Simulation summary

Within rev-vdW-DF2, NH2NH adsorbed on Ru(0001) precovered with 5.9 CH3 per nm² (1.02 nm² cell) is found to have a net Bader charge on the adsorbate of -0.30 e, a work function change on adsorption of -0.17 eV and a highest harmonic wavenumber of the adsorbate of 3345 cm-1.
IrCp(CO)2 adsorbed on Ir(111) precovered with 5.0 O per nm² (1.61 nm² cell) was studied in rev-vdW-DF2 (remark: an adsorbate's ring lies on the surface, and has nearly left its metal), where its net Bader charge on the adsorbate equals -0.07 e, its work function change on adsorption equals -0.50 eV and its highest harmonic wavenumber of the adsorbate equals 3087 cm-1.
CH3CH2I(ads) on I-precovered Rh(111) with an I areal density of 5.0 × 10^14 cm⁻² (1.01 nm² cell) was studied in rev-vdW-DF2, where its net Bader charge on the adsorbate equals 0.14 e, its work function change on adsorption equals -0.54 eV and its highest harmonic wavenumber of the adsorbate equals 3064 cm-1.
Within rev-vdW-DF2, HCOO adsorbed on Mo(110) precovered with 1.7 C6H6 per nm² (1.75 nm² cell) is found to have a net Bader charge on the adsorbate of -1.35 e, a work function change on adsorption of 0.01 eV and a highest harmonic wavenumber of the adsorbate of 2946 cm-1.